Relaxed structures from a DFT study of interstitial H in amorphous Sn-Zn oxide (Sn:Zn = 1:1)

They can include metastable forms and reference structures, such as a clean host or a free molecule. Learned potentials proposed many of the starting structures, and made any amorphous part.

A periodic cell (HO93Sn31Zn31, charge +1), relaxed in r2SCAN:
156
Lattice="12.5243 0 0 0 12.5243 0 0 0 12.5243" pbc="T T T"
Sn 5.994 1.843 0.144
Zn 4.891 5.55 0.107
O 7.803 3.077 0.172
O 1.026 6.875 0.194
Zn 1.104 10.356 0.154
Sn 4.223 8.746 0.286
Zn 8.269 11.44 0.335
O 6.213 8.865 0.416
O 9.794 0.259 0.461
O 4.023 1.425 0.503
O 1.478 2.237 0.927
O 10.938 7.443 1.004
Zn 2.582 0.323 1.13
Sn 3.238 3.205 1.168
O 5.228 3.825 1.277
O 4.049 6.972 1.267
Zn 2.112 6.298 1.597
O 11.931 4.826 1.652
Sn 12.348 2.917 1.844
Zn 11.69 9.057 1.801
O 10.199 2.611 2.023
Zn 8.445 3.607 2.009
H 10.365 5.161 2.014
Sn 9.12 7.351 1.981
O 0.793 9.979 2.021
O 6.486 1.682 2.14
O 9.387 5.372 2.128
Zn 6.425 9.509 2.243
O 4.342 9.558 2.237
O 7.859 10.841 2.151
Sn 10.228 0.647 2.368
O 2.326 4.545 2.358
O 12.227 0.905 2.484
O 7.269 7.675 2.699
O 10.88 11.298 2.724
O 10.004 8.918 2.831
O 2.377 12.018 2.876
Zn 6.839 0.034 2.984
O 3.692 2.404 3.162
O 2.173 7.362 3.205
Zn 4.093 7.609 3.172
Sn 0.395 11.542 3.201
Sn 5.661 3.234 3.322
O 8.711 0.311 3.608
O 7.523 4.007 3.637
Sn 9.203 10.52 3.699
O 0.37 3.226 3.821
Sn 3.766 10.877 3.784
O 5.717 11.251 3.83
Sn 2.591 3.834 4.245
O 4.528 4.6 4.387
O 9.153 6.952 4.543
O 0.11 9.883 4.528
O 12.112 7 4.69
O 5.208 7.49 4.707
Sn 7.215 7.641 4.742
Sn 1.245 8.195 4.676
Zn 8.694 4.996 4.819
Zn 12.403 4.959 4.798
O 2.987 9.399 4.825
O 7.79 9.561 4.806
O 5.905 2.078 4.972
Zn 12.244 1.843 5.149
O 0.218 12.433 5.073
Zn 4.19 1.35 5.298
O 1.741 5.256 5.308
O 9.977 11.414 5.336
O 3.611 12.084 5.437
Zn 9.03 0.627 5.583
Zn 6.492 10.807 5.63
O 10.568 4.96 5.694
O 2.637 2.444 5.769
O 10.348 1.942 5.865
Zn 5.105 5.588 5.933
O 7.119 6.012 5.971
Sn 10.615 7.143 6.027
Sn 11.699 10.797 6.099
Zn 1.929 12.138 6.226
O 7.314 12.493 6.203
Zn 3.967 8.361 6.253
Zn 6.825 2.807 6.449
O 10.607 9.115 6.481
O 0.103 3.18 6.58
O 1.826 7.836 6.567
O 5.562 9.438 6.658
Zn 2.061 5.907 7.098
O 0.961 10.572 7.13
Sn 10.695 3.49 7.174
O 8.57 3.732 7.341
O 3.977 6.564 7.264
O 5.875 4.324 7.388
O 9.188 6.765 7.506
Sn 1.798 2.589 7.637
O 1.145 0.681 7.691
O 11.896 7.147 7.759
O 7.858 10.381 7.904
Sn 7.53 5.593 8.037
Zn 0.723 8.572 7.953
O 11.175 11.378 8.025
Zn 9.669 9.873 8.074
O 6.537 1.787 8.169
Sn 7.18 12.335 8.177
O 3.701 2.147 8.351
O 1.764 4.441 8.369
Sn 6.191 9.355 8.534
O 6.28 7.158 8.725
O 11.261 2.301 8.804
O 10.82 4.794 8.854
Sn 0.657 11.607 8.917
Zn 10.626 0.495 8.964
Zn 8.28 2.494 8.968
Sn 5.283 3.22 9.047
O 4.135 8.917 9.025
O 8.753 0.575 9.061
Sn 10.454 6.767 9.147
O 5.713 11.385 9.14
Sn 4.264 6.804 9.276
O 9.967 8.701 9.548
O 1.146 9.617 9.595
O 2.596 11.946 9.624
O 7.06 4.156 9.661
O 4.235 4.803 9.745
O 2.306 6.608 9.87
O 8.558 6.228 9.982
Zn 3.405 1.2 10.119
Sn 3.099 10.141 10.237
O 1.837 2.435 10.329
O 12.033 12.479 10.34
Sn 11.262 3.548 10.431
Sn 2.22 4.517 10.378
O 6.942 9.325 10.384
O 9.276 2.941 10.561
O 5.187 2.094 10.763
O 11.568 7.252 10.871
O 0.286 4.707 11.04
Zn 1.163 7.717 10.979
Zn 6.156 11.132 11.088
O 4.867 7.308 11.217
Sn 8.244 4.627 11.284
Sn 6.939 7.674 11.471
Sn 10.246 8.825 11.53
O 9.309 10.602 11.508
Zn 0.732 1.307 11.586
O 4.423 10.515 11.681
Zn 10.963 11.664 11.748
O 10.229 4.9 11.801
O 2.394 9.056 11.875
O 11.599 2.342 12.073
O 6.793 0.028 12.223
O 3.153 4.564 12.186
O 6.871 5.786 12.204
Zn 9.574 2.038 12.295
O 11.744 9.903 12.31
O 1.463 12.165 12.309
Sn 11.852 5.918 12.508
O 8.713 7.868 12.476

A periodic cell (HO93Sn31Zn31, charge +1), relaxed in HSE06:
156
Lattice="12.5243 0 0 0 12.5243 0 0 0 12.5243" pbc="T T T"
Zn 4.88 5.562 0.125
Zn 1.095 10.372 0.149
Sn 5.989 1.843 0.151
O 7.788 3.086 0.166
O 1.004 6.853 0.211
Sn 4.2 8.758 0.295
Zn 8.271 11.449 0.323
O 9.8 0.26 0.444
O 6.184 8.873 0.439
O 4.023 1.455 0.536
O 1.47 2.264 0.967
O 10.916 7.444 0.952
Zn 2.564 0.353 1.144
Sn 3.236 3.223 1.182
O 5.213 3.85 1.31
O 4.031 6.996 1.271
O 11.914 4.81 1.631
Zn 2.1 6.311 1.622
Zn 11.679 9.056 1.768
Sn 12.348 2.921 1.884
Sn 9.112 7.355 1.933
O 10.208 2.594 1.998
Zn 8.456 3.616 2.003
H 10.361 5.177 1.998
O 0.771 9.991 2.015
O 6.471 1.695 2.138
O 9.391 5.392 2.112
O 4.319 9.574 2.231
O 7.872 10.846 2.153
Sn 10.233 0.632 2.342
Zn 6.418 9.53 2.261
O 2.336 4.552 2.379
O 12.215 0.902 2.502
O 7.291 7.676 2.691
O 10.878 11.289 2.711
O 9.995 8.9 2.805
O 2.363 11.998 2.874
Zn 6.847 0.051 2.995
O 3.699 2.425 3.185
O 2.167 7.36 3.239
Zn 4.083 7.638 3.186
Sn 0.385 11.536 3.202
Sn 5.67 3.253 3.321
O 8.73 0.325 3.585
O 7.528 4.02 3.629
Sn 9.209 10.5 3.675
O 0.359 3.234 3.833
Sn 3.758 10.877 3.777
O 5.707 11.247 3.813
Sn 2.615 3.858 4.256
O 4.545 4.604 4.404
O 0.127 9.885 4.535
O 9.163 6.949 4.565
O 12.124 7.009 4.722
O 5.242 7.511 4.7
Sn 7.239 7.628 4.725
Sn 1.247 8.202 4.695
Zn 8.698 4.996 4.843
Zn 12.411 4.961 4.822
O 3.002 9.392 4.812
O 7.788 9.55 4.777
O 5.907 2.085 4.954
O 0.205 12.422 5.067
Zn 4.17 1.357 5.212
Zn 12.231 1.843 5.159
O 1.748 5.242 5.331
O 9.984 11.387 5.298
O 3.597 12.094 5.402
Zn 9.047 0.605 5.561
Zn 6.495 10.794 5.621
O 10.58 4.956 5.711
O 2.648 2.465 5.762
O 10.341 1.946 5.878
Zn 5.127 5.6 5.952
O 7.128 6.027 5.983
Sn 10.619 7.142 6.036
Sn 11.696 10.793 6.091
Zn 1.924 12.138 6.217
O 7.327 12.476 6.208
Zn 3.983 8.372 6.262
Zn 6.78 2.797 6.468
O 10.623 9.112 6.481
O 0.104 3.161 6.6
O 1.837 7.846 6.569
O 5.555 9.463 6.69
Zn 2.08 5.91 7.113
O 0.954 10.585 7.122
Sn 10.698 3.488 7.179
O 3.988 6.573 7.282
O 8.581 3.746 7.357
O 5.889 4.331 7.412
O 9.204 6.759 7.498
Sn 1.818 2.597 7.615
O 1.184 0.69 7.701
O 11.891 7.156 7.758
Zn 0.719 8.577 7.948
O 7.859 10.371 7.927
Sn 7.548 5.586 8.047
O 11.182 11.379 7.998
Zn 9.674 9.851 8.078
O 6.529 1.776 8.179
Sn 7.188 12.327 8.171
O 3.704 2.174 8.365
O 1.783 4.424 8.377
Sn 6.194 9.356 8.549
O 6.288 7.153 8.741
O 11.228 2.304 8.803
O 10.87 4.792 8.838
Zn 10.627 0.488 8.946
Sn 0.67 11.61 8.903
O 8.749 0.567 9.049
Zn 8.279 2.488 8.967
O 4.144 8.908 9.046
Sn 5.29 3.221 9.068
Sn 10.463 6.747 9.136
O 5.73 11.388 9.136
Sn 4.278 6.795 9.289
O 9.957 8.668 9.554
O 1.155 9.633 9.576
O 2.593 11.927 9.637
O 7.049 4.138 9.672
O 4.238 4.801 9.753
O 8.591 6.153 9.921
O 2.324 6.59 9.877
Zn 3.397 1.199 10.103
Sn 3.087 10.12 10.229
O 12.034 12.449 10.312
O 1.857 2.44 10.363
Sn 11.254 3.552 10.417
Sn 2.225 4.502 10.383
O 6.917 9.321 10.398
O 9.272 2.952 10.559
O 5.191 2.093 10.78
O 11.564 7.231 10.859
O 0.286 4.7 11.029
Zn 1.181 7.678 11.001
Zn 6.114 11.157 11.084
O 4.852 7.32 11.231
Sn 8.238 4.622 11.268
Sn 6.897 7.7 11.503
Sn 10.249 8.796 11.522
O 9.318 10.566 11.528
Zn 0.724 1.318 11.588
O 4.398 10.5 11.674
Zn 10.962 11.636 11.726
O 10.221 4.899 11.788
O 2.383 9.057 11.873
O 11.597 2.344 12.029
O 6.772 0.027 12.24
O 3.152 4.557 12.192
O 6.87 5.799 12.162
Zn 9.593 2.057 12.297
O 11.747 9.875 12.282
O 1.439 12.187 12.334
Sn 11.844 5.898 12.491
O 8.692 7.862 12.451

A periodic cell (HO93Sn31Zn31, charge +1), relaxed in r2SCAN:
156
Lattice="12.5243 0 0 0 12.5243 0 0 0 12.5243" pbc="T T T"
Sn 11.819 5.876 0.029
Zn 4.843 5.561 0.083
O 0.953 12.168 0.074
Sn 5.959 1.841 0.158
O 7.793 3.074 0.152
O 0.957 6.93 0.233
Zn 1.093 10.238 0.22
Sn 4.199 8.749 0.306
O 9.856 0.221 0.441
O 6.179 8.847 0.419
Zn 8.257 11.516 0.397
O 3.936 1.39 0.457
O 10.873 7.507 0.882
O 1.444 2.237 0.961
Zn 2.419 0.371 1.12
Sn 3.215 3.2 1.151
O 5.21 3.806 1.209
O 4.006 6.968 1.26
O 12.215 4.838 1.645
Zn 2.036 6.286 1.613
Sn 12.305 2.921 1.887
Zn 8.493 3.763 1.892
Sn 9.045 7.348 1.928
Zn 11.69 8.968 1.902
O 10.18 2.614 1.987
O 6.427 1.679 2.134
O 0.784 9.898 2.079
O 8.012 10.644 2.069
O 4.324 9.576 2.231
Zn 6.423 9.565 2.239
O 9.339 5.457 2.273
Sn 10.171 0.649 2.39
O 2.475 4.587 2.379
O 12.159 0.943 2.609
O 7.231 7.727 2.743
O 10.866 11.284 2.678
O 2.337 12.001 2.843
O 10.044 8.794 2.917
Zn 4.092 7.575 3.146
O 3.722 2.403 3.176
O 2.167 7.361 3.216
Sn 0.361 11.524 3.199
Sn 5.694 3.291 3.259
O 8.658 0.277 3.608
Zn 6.693 0.416 3.554
O 7.563 3.957 3.612
Sn 9.209 10.451 3.672
Sn 3.769 10.891 3.747
O 0.433 3.25 3.827
O 5.74 11.268 3.797
Sn 2.623 3.861 4.249
Zn 9.073 5.049 4.266
O 4.59 4.573 4.427
O 0.082 9.885 4.54
O 9.106 6.971 4.671
O 12.124 7.032 4.695
O 5.163 7.536 4.691
Sn 1.255 8.226 4.675
Zn 12.454 5.005 4.758
Sn 7.189 7.655 4.787
O 2.96 9.459 4.831
O 7.807 9.565 4.845
O 5.983 1.971 4.854
Zn 4.159 1.385 5.148
Zn 12.27 1.835 5.114
O 0.241 12.419 5.084
O 1.779 5.275 5.324
O 10.007 11.393 5.283
O 3.629 12.114 5.384
Zn 9.088 0.584 5.588
O 10.638 4.951 5.62
Zn 6.477 10.77 5.613
O 10.361 1.944 5.801
O 2.685 2.478 5.766
Zn 5.091 5.611 5.973
Sn 10.623 7.144 6.039
Sn 11.702 10.804 6.114
O 6.939 6.278 6.208
Zn 3.962 8.368 6.229
Zn 1.957 12.107 6.205
O 7.338 12.457 6.164
Zn 6.844 2.824 6.377
O 10.632 9.118 6.524
O 0.118 3.138 6.577
O 1.851 7.856 6.562
O 5.548 9.448 6.683
Sn 10.696 3.487 7.126
Zn 2.053 5.928 7.121
O 0.973 10.58 7.14
O 8.59 3.73 7.342
O 5.88 4.285 7.343
O 3.977 6.583 7.304
O 9.238 6.762 7.522
Sn 1.817 2.586 7.611
O 1.224 0.662 7.69
O 11.934 7.153 7.764
Zn 0.734 8.591 7.944
Sn 7.563 5.604 8.038
O 7.865 10.389 7.966
O 11.171 11.395 8.028
O 6.532 1.786 8.105
Zn 9.682 9.848 8.092
Sn 7.156 12.347 8.146
O 3.695 2.144 8.374
O 1.766 4.43 8.365
Sn 6.174 9.377 8.557
O 11.213 2.288 8.774
O 10.875 4.792 8.813
Zn 8.285 2.495 8.928
O 6.306 7.194 8.921
Sn 0.648 11.634 8.914
Zn 10.587 0.48 9.026
Sn 5.287 3.221 9.018
O 4.125 8.933 9.04
O 8.713 0.563 9.074
Sn 10.489 6.758 9.146
O 5.671 11.416 9.116
Sn 4.256 6.806 9.299
O 7.044 4.155 9.631
O 9.948 8.692 9.608
O 1.133 9.638 9.592
O 4.232 4.799 9.749
O 2.517 11.981 9.822
O 8.609 6.163 9.94
O 2.291 6.603 9.863
Zn 3.429 1.221 10.146
Sn 3.065 10.128 10.237
O 12.042 12.521 10.319
O 1.852 2.436 10.361
Sn 11.241 3.55 10.397
Sn 2.202 4.514 10.369
O 6.932 9.423 10.423
O 9.258 2.945 10.539
O 5.2 2.092 10.756
H 8.462 10.233 10.834
O 11.599 7.218 10.857
O 0.269 4.701 11.036
Zn 1.148 7.662 10.99
Zn 6.03 11.249 11.082
O 4.795 7.345 11.236
Sn 8.22 4.619 11.261
Sn 6.873 7.69 11.427
O 9.152 10.51 11.475
Zn 0.726 1.389 11.564
Sn 10.302 8.746 11.594
O 4.361 10.54 11.703
O 10.207 4.878 11.828
O 2.362 9.052 11.88
O 11.565 2.336 12.037
O 6.816 5.787 12.129
Zn 11.42 11.863 12.064
O 6.818 0.066 12.18
O 3.108 4.571 12.183
Zn 9.557 2.019 12.27
O 8.653 7.849 12.418
O 11.665 9.954 12.352

A periodic cell (HO93Sn31Zn31, charge +1), relaxed in HSE06:
156
Lattice="12.5243 0 0 0 12.5243 0 0 0 12.5243" pbc="T T T"
Sn 11.814 5.856 0.018
O 7.783 3.082 0.142
Zn 4.838 5.568 0.101
O 0.958 12.179 0.054
Sn 5.95 1.847 0.158
O 0.94 6.907 0.247
Zn 1.081 10.248 0.217
Sn 4.189 8.756 0.308
O 9.862 0.221 0.433
O 6.162 8.846 0.43
Zn 8.259 11.528 0.391
O 3.934 1.414 0.48
O 10.861 7.491 0.861
O 1.436 2.252 0.986
Zn 2.401 0.389 1.133
Sn 3.211 3.21 1.155
O 5.197 3.818 1.229
O 3.992 6.991 1.263
O 12.195 4.812 1.623
Zn 2.031 6.293 1.635
Sn 12.32 2.92 1.937
Zn 8.501 3.76 1.886
Sn 9.043 7.34 1.906
Zn 11.672 8.97 1.87
O 10.205 2.598 1.966
O 6.41 1.692 2.123
O 0.755 9.913 2.072
O 7.995 10.687 2.089
O 4.316 9.591 2.223
Zn 6.429 9.567 2.243
O 9.331 5.466 2.274
Sn 10.182 0.639 2.371
O 2.461 4.579 2.389
O 12.159 0.932 2.612
O 7.255 7.728 2.743
O 10.863 11.283 2.682
O 2.323 11.976 2.839
O 10.021 8.796 2.879
O 3.723 2.419 3.182
O 2.157 7.36 3.242
Zn 4.077 7.614 3.16
Sn 0.351 11.516 3.206
Sn 5.696 3.292 3.257
Zn 6.707 0.409 3.518
O 8.679 0.311 3.594
O 7.555 3.966 3.592
Sn 9.207 10.44 3.658
Sn 3.762 10.892 3.744
O 0.43 3.248 3.849
O 5.72 11.28 3.805
Sn 2.645 3.873 4.254
Zn 9.075 5.058 4.261
O 4.602 4.568 4.432
O 0.101 9.885 4.548
O 9.117 6.977 4.686
O 12.136 7.037 4.735
O 5.192 7.545 4.686
Sn 1.257 8.229 4.695
O 5.981 1.971 4.841
Zn 12.467 4.999 4.804
Sn 7.207 7.65 4.779
O 2.979 9.443 4.811
O 7.799 9.56 4.822
Zn 4.149 1.382 5.108
Zn 12.256 1.834 5.14
O 0.22 12.409 5.08
O 1.796 5.259 5.339
O 10.006 11.368 5.258
O 3.601 12.119 5.356
Zn 9.101 0.57 5.57
O 10.643 4.953 5.634
Zn 6.482 10.77 5.614
O 10.354 1.951 5.821
O 2.692 2.49 5.759
Zn 5.113 5.618 5.98
Sn 10.626 7.144 6.052
Sn 11.694 10.796 6.107
O 6.956 6.293 6.216
Zn 3.984 8.376 6.234
Zn 1.941 12.113 6.197
O 7.35 12.452 6.186
Zn 6.802 2.804 6.393
O 10.638 9.116 6.522
O 0.116 3.135 6.598
O 1.861 7.863 6.566
O 5.545 9.473 6.714
Sn 10.691 3.494 7.13
Zn 2.081 5.929 7.13
O 0.962 10.591 7.131
O 3.99 6.59 7.318
O 8.598 3.747 7.36
O 5.892 4.288 7.356
O 9.25 6.757 7.523
Sn 1.833 2.597 7.592
O 1.246 0.678 7.697
O 11.922 7.167 7.771
Zn 0.733 8.595 7.942
Sn 7.577 5.598 8.038
O 7.864 10.38 7.987
O 11.179 11.396 8.003
O 6.529 1.778 8.122
Zn 9.685 9.835 8.097
Sn 7.169 12.34 8.154
O 3.703 2.172 8.371
O 1.783 4.418 8.371
Sn 6.178 9.376 8.573
O 11.178 2.302 8.768
O 10.904 4.8 8.803
Zn 8.286 2.493 8.926
O 6.308 7.195 8.924
Sn 0.665 11.635 8.897
Zn 10.597 0.48 9.002
Sn 5.294 3.228 9.031
O 8.717 0.559 9.067
Sn 10.492 6.749 9.144
O 4.137 8.928 9.065
O 5.695 11.416 9.123
Sn 4.272 6.8 9.309
O 7.034 4.159 9.634
O 9.948 8.673 9.615
O 1.144 9.657 9.575
O 4.233 4.799 9.75
O 2.533 11.961 9.797
O 8.625 6.125 9.909
O 2.311 6.589 9.87
Zn 3.428 1.22 10.116
Sn 3.057 10.114 10.234
O 12.051 12.497 10.287
O 1.877 2.441 10.382
Sn 11.229 3.56 10.381
Sn 2.207 4.504 10.371
O 6.924 9.408 10.434
O 9.248 2.963 10.534
O 5.201 2.099 10.765
O 11.592 7.205 10.855
H 8.433 10.191 10.866
O 0.269 4.694 11.023
Zn 1.166 7.623 11.013
Zn 6.005 11.261 11.086
Sn 8.214 4.619 11.247
O 4.795 7.348 11.245
Sn 6.853 7.7 11.452
O 9.131 10.472 11.492
Zn 0.722 1.402 11.558
Sn 10.297 8.724 11.588
O 4.346 10.523 11.698
O 10.201 4.879 11.816
O 2.356 9.053 11.88
O 11.555 2.325 11.966
Zn 11.427 11.856 12.036
O 6.821 5.795 12.107
O 6.795 0.069 12.197
O 3.108 4.563 12.184
Zn 9.573 2.035 12.265
O 11.65 9.941 12.334
O 8.644 7.843 12.414

A periodic cell (HO93Sn31Zn31, charge +1), relaxed in r2SCAN:
156
Lattice="12.5243 0 0 0 12.5243 0 0 0 12.5243" pbc="T T T"
Sn 5.984 1.85 0.07
Zn 4.89 5.573 0.149
Zn 1.04 10.371 0.131
O 1.001 6.854 0.213
Sn 4.168 8.777 0.285
Zn 8.246 11.404 0.267
O 9.753 0.275 0.399
O 4.029 1.431 0.422
O 6.16 8.88 0.382
O 1.514 2.22 0.794
O 10.867 7.323 1.049
Zn 2.606 0.293 1.069
Sn 3.276 3.201 1.152
O 5.245 3.85 1.286
O 4.006 6.989 1.264
Zn 9.91 4.209 1.446
O 11.931 4.678 1.567
Zn 2.104 6.256 1.617
Zn 11.65 8.97 1.77
Sn 0.065 2.86 1.997
Sn 9.003 7.329 1.959
O 0.748 9.929 1.975
O 6.411 1.633 2.116
O 7.826 10.825 2.076
Zn 6.357 9.521 2.222
O 4.3 9.62 2.221
Sn 10.284 0.659 2.278
O 10.501 2.61 2.26
O 2.221 4.461 2.348
O 12.332 0.795 2.351
O 8.834 5.411 2.357
O 7.185 7.782 2.736
O 10.865 11.293 2.663
O 9.941 8.905 2.762
O 2.372 12.012 2.84
Zn 6.869 12.48 2.797
O 3.705 2.404 3.077
Zn 4.051 7.709 3.145
O 2.145 7.382 3.175
Sn 0.391 11.495 3.158
Sn 5.7 3.126 3.327
O 8.728 0.305 3.496
Sn 9.187 10.529 3.628
Sn 3.775 10.984 3.833
O 5.728 11.283 3.82
O 0.496 3.131 3.927
Sn 2.641 3.737 4.268
O 7.4 3.727 4.332
Zn 8.858 4.981 4.313
O 4.581 4.45 4.46
O 0.061 9.864 4.484
O 9.078 6.968 4.579
Sn 1.233 8.21 4.649
O 12.131 6.99 4.697
O 5.134 7.5 4.678
Sn 7.164 7.702 4.777
O 2.956 9.463 4.79
O 7.809 9.603 4.801
Zn 12.491 4.934 4.935
O 0.19 12.403 5.035
Zn 12.253 1.8 5.239
O 5.714 1.875 5.17
H 6.308 1.088 5.333
O 1.845 5.25 5.271
O 9.951 11.423 5.275
Zn 9.049 0.649 5.459
O 10.589 4.96 5.584
Zn 6.502 10.798 5.61
O 3.629 12.11 5.556
O 2.52 2.416 5.826
O 10.347 1.934 5.875
Zn 5.078 5.654 5.905
Sn 10.584 7.129 5.976
O 7.291 0.012 6.097
Sn 11.648 10.776 6.055
Zn 4.118 1.376 6.178
Zn 6.971 3.209 6.185
O 6.939 6.33 6.199
Zn 3.94 8.388 6.221
Zn 1.875 12.117 6.171
O 10.559 9.105 6.438
O 1.858 7.846 6.525
O 0.065 3.27 6.565
O 5.563 9.429 6.635
Sn 10.647 3.544 7.114
Zn 2.104 5.913 7.064
O 0.912 10.544 7.083
O 5.859 4.371 7.335
O 3.984 6.61 7.296
O 8.598 3.843 7.364
O 9.232 6.757 7.494
O 1.055 0.672 7.635
Sn 1.668 2.595 7.711
O 11.919 7.159 7.711
Zn 0.734 8.568 7.91
O 7.825 10.447 7.858
O 6.55 1.842 8.011
Zn 9.619 9.854 8.028
O 11.123 11.367 7.973
O 3.732 2.059 8.138
Sn 7.528 5.676 8.059
Sn 7.17 12.408 8.115
O 1.753 4.476 8.348
Sn 6.144 9.425 8.525
O 11.28 2.271 8.684
O 10.943 4.797 8.819
Zn 10.591 0.493 8.877
Zn 8.241 2.554 8.862
Sn 5.281 3.219 8.941
O 6.3 7.203 8.927
Sn 0.613 11.582 8.857
O 4.106 8.951 9.017
O 8.716 0.626 9.077
Sn 10.499 6.754 9.1
O 5.682 11.464 9.074
Sn 4.241 6.821 9.295
O 9.975 8.687 9.499
O 2.571 11.942 9.517
O 7.001 4.187 9.606
O 1.113 9.614 9.567
O 4.197 4.779 9.677
O 8.644 6.155 9.943
O 2.277 6.611 9.887
Zn 3.425 1.151 10.008
O 1.806 2.423 10.116
Sn 3.043 10.159 10.226
Sn 11.306 3.465 10.321
O 12.005 12.439 10.281
O 9.306 3.064 10.397
Sn 2.209 4.535 10.357
O 6.91 9.419 10.37
O 5.123 2.048 10.627
O 11.515 7.204 10.884
O 0.249 4.665 11.047
Zn 1.145 7.713 11.006
Zn 6.084 11.188 11.042
Sn 8.162 4.611 11.242
O 4.776 7.355 11.226
Sn 6.854 7.719 11.399
O 9.291 10.614 11.428
Zn 0.693 1.261 11.519
Sn 10.181 8.813 11.48
O 4.367 10.553 11.658
Zn 10.941 11.642 11.69
O 11.491 2.204 11.863
O 2.345 9.072 11.864
Zn 9.385 1.88 11.965
O 10.07 4.84 12.081
O 6.805 5.823 12.104
O 6.775 0.022 12.194
O 3.153 4.554 12.161
O 1.514 12.139 12.208
O 11.689 9.853 12.289
O 7.708 2.93 12.396
O 8.649 7.885 12.43
Sn 11.839 5.892 12.502

A periodic cell (HO93Sn31Zn31, charge +1), relaxed in HSE06:
156
Lattice="12.5243 0 0 0 12.5243 0 0 0 12.5243" pbc="T T T"
Sn 5.98 1.832 0.061
Zn 1.038 10.374 0.129
Zn 4.887 5.586 0.173
O 0.974 6.822 0.225
Sn 4.163 8.784 0.286
Zn 8.253 11.415 0.263
O 9.764 0.279 0.389
O 4.034 1.463 0.445
O 6.146 8.874 0.385
O 1.516 2.238 0.832
O 10.852 7.318 1.021
Zn 2.592 0.326 1.086
Sn 3.28 3.222 1.167
O 5.229 3.892 1.334
O 3.986 7.014 1.262
Zn 9.913 4.221 1.469
O 11.937 4.66 1.548
Zn 2.087 6.271 1.641
Zn 11.642 8.967 1.747
Sn 8.999 7.335 1.927
Sn 0.06 2.855 2.013
O 0.727 9.943 1.973
O 6.397 1.654 2.11
O 7.827 10.835 2.08
O 10.508 2.588 2.215
Zn 6.362 9.523 2.22
O 4.3 9.633 2.212
Sn 10.289 0.644 2.263
O 12.324 0.792 2.376
O 2.237 4.475 2.365
O 8.859 5.44 2.377
O 7.207 7.785 2.735
O 9.93 8.899 2.743
O 10.861 11.288 2.658
O 2.362 11.994 2.847
Zn 6.868 12.5 2.803
O 3.707 2.423 3.087
O 2.134 7.389 3.202
Zn 4.035 7.743 3.156
Sn 0.383 11.492 3.16
Sn 5.692 3.148 3.321
O 8.743 0.312 3.478
Sn 9.185 10.517 3.609
Sn 3.771 10.987 3.833
O 5.712 11.299 3.819
O 0.494 3.141 3.925
Sn 2.648 3.748 4.27
O 7.379 3.755 4.32
Zn 8.854 5.002 4.324
O 4.58 4.445 4.48
O 0.081 9.871 4.493
O 9.083 6.982 4.614
O 12.136 7.007 4.729
O 5.16 7.515 4.671
Sn 1.233 8.22 4.669
Sn 7.178 7.702 4.771
O 2.975 9.455 4.775
O 7.798 9.604 4.775
Zn 12.494 4.945 4.936
O 0.173 12.396 5.032
Zn 12.243 1.804 5.234
O 5.73 1.881 5.17
O 9.955 11.396 5.247
H 6.316 1.099 5.335
O 1.844 5.235 5.284
Zn 9.062 0.627 5.444
O 3.61 12.114 5.539
O 10.599 4.966 5.596
Zn 6.503 10.8 5.605
O 2.524 2.424 5.817
O 10.336 1.947 5.859
Zn 5.095 5.666 5.912
Sn 10.587 7.13 5.994
Sn 11.643 10.771 6.049
O 7.301 0.01 6.116
Zn 4.121 1.377 6.152
Zn 6.97 3.232 6.177
O 6.947 6.353 6.21
Zn 3.958 8.395 6.226
Zn 1.859 12.12 6.163
O 10.576 9.102 6.445
O 1.862 7.856 6.527
O 0.063 3.251 6.577
O 5.56 9.453 6.659
Sn 10.645 3.541 7.102
Zn 2.12 5.912 7.069
O 0.902 10.555 7.078
O 3.988 6.615 7.309
O 8.604 3.845 7.363
O 5.877 4.379 7.351
O 9.237 6.747 7.499
O 1.086 0.68 7.652
Sn 1.686 2.601 7.689
O 11.905 7.163 7.721
Zn 0.724 8.569 7.907
O 7.828 10.442 7.881
O 6.548 1.83 8.034
Zn 9.626 9.84 8.037
O 11.131 11.367 7.951
O 3.738 2.078 8.131
Sn 7.532 5.674 8.062
Sn 7.18 12.404 8.12
O 1.764 4.461 8.351
Sn 6.149 9.427 8.534
O 11.244 2.269 8.664
O 10.955 4.791 8.799
Sn 0.626 11.582 8.846
Zn 10.592 0.479 8.868
Zn 8.245 2.554 8.863
Sn 5.293 3.215 8.946
O 6.301 7.195 8.93
O 4.119 8.94 9.032
O 8.717 0.621 9.075
Sn 10.494 6.737 9.1
O 5.701 11.461 9.071
Sn 4.257 6.806 9.302
O 9.974 8.665 9.508
O 1.125 9.628 9.549
O 2.568 11.924 9.538
O 7.002 4.183 9.606
O 4.198 4.768 9.669
O 8.652 6.123 9.922
O 2.297 6.586 9.894
Zn 3.422 1.155 9.979
O 1.812 2.427 10.121
Sn 3.038 10.136 10.214
Sn 11.312 3.457 10.284
O 12.007 12.41 10.26
O 9.316 3.086 10.396
Sn 2.215 4.517 10.356
O 6.896 9.403 10.374
O 5.121 2.045 10.629
O 11.493 7.175 10.882
O 0.239 4.657 11.028
Zn 1.178 7.667 11.035
Zn 6.059 11.186 11.038
Sn 8.158 4.608 11.233
O 4.775 7.356 11.228
Sn 6.835 7.723 11.411
Zn 0.695 1.265 11.513
Sn 10.182 8.786 11.478
O 9.3 10.582 11.452
O 4.349 10.532 11.648
Zn 10.946 11.613 11.676
O 11.494 2.202 11.812
O 2.344 9.068 11.86
Zn 9.404 1.901 11.965
O 10.035 4.846 12.109
O 6.806 5.827 12.082
O 6.754 0.007 12.206
O 3.157 4.537 12.154
O 1.487 12.158 12.244
O 11.693 9.821 12.267
O 7.683 2.919 12.363
O 8.637 7.882 12.419
Sn 11.819 5.869 12.488
